Calculated properties

r2SCAN+rVV10 with HSE06 band edges predicts that the cubic magnesium oxide (100)/cubic hafnium oxide (111) interface has a valence band discontinuity ΔE_v (positive if higher in MgO) of 0.323 eV and a conduction band discontinuity ΔE_c (positive if higher in MgO) of 1.58 eV. DFT-PBEsol predicts that La2Ru2Si2O [P-4m2] has a density ρ of 6.97 g/cc, a decomposition energy ΔE_d (compound minus competing phases) of 158 meV/atom and a total density of states (TDOS) at E_F of 0.61 per eV per atom. r2SCAN+rVV10 with HSE06 band edges gives Fm-3m LiCl(100) on P42/mnm CoF2(100) a valence band discontinuity ΔE_v (positive if higher in LiCl) of 0.0368 eV and a conduction band discontinuity ΔE_c (positive if higher in LiCl) of 2.96 eV. r2SCAN+rVV10 gives Fm-3m LaS(100) on F-43m ZnS(110) (remark: this method failed a lab check: work of separation) a work of separation W_sep of 0.770 J/m2. r2SCAN+rVV10 with HSE06 band edges predicts that R-3m KNdTe2(0001) on R-3m KErTe2(0001), fit 3 (remark: 4f levels left out) has a valence band discontinuity ΔE_v (positive if higher in KNdTe₂) of -0.134 eV and a conduction band discontinuity ΔE_c (positive if higher in KNdTe₂) of -0.191 eV. r2SCAN+rVV10 gives cubic FeCo (110) deposited on tetragonal tin dioxide (100) (remark: this method failed a lab check: work of separation) a work of separation W_sep of 2.45 J/m2. r2SCAN+rVV10 gives cubic sodium sulfide (110) deposited on cubic Li₂AgSb (110) a work of separation W_sep of 0.889 J/m2, a d_min (film–substrate) of 2.46 Å and an interface dipole of -1.62 eV. r2SCAN+rVV10 predicts that cubic xenon (100) deposited on tetragonal potassium tetrachloropalladate(II) (001) has a work of separation W_sep of 0.116 J/m2, a d_min (film–substrate) of 3.55 Å and an interface dipole of 0.325 eV. r2SCAN+rVV10 with HSE06 band edges predicts that the cubic magnesium aluminate (110)/tetragonal barium calcium tungstate (112) interface has a valence band discontinuity ΔE_v (positive if higher in MgAl₂O₄) of -0.569 eV and a conduction band discontinuity ΔE_c (positive if higher in MgAl₂O₄) of 2.46 eV. r2SCAN+rVV10 gives cubic niobium nitride (100) deposited on orthorhombic Ti₉Se₂ (010) a work of separation W_sep of 2.50 J/m2, a d_min (film–substrate) of 1.97 Å and a CPD of -0.800 eV. r2SCAN+rVV10 predicts that P63/mcm Nb5N6(0001) on Fm-3m PbSe(111) has a d_min (film–substrate) of 2.49 Å and an interface dipole of 0.371 eV. r2SCAN+rVV10 with HSE06 band edges predicts that hexagonal LiPd (10-11)/trigonal Rb₂PtC₂ (10-10) (remark: this method failed a lab check: a barrier's change between two metals on one substrate) has an E_c − E_F at the interface of 0.187 eV and an E_F − E_v at the interface of 1.30 eV.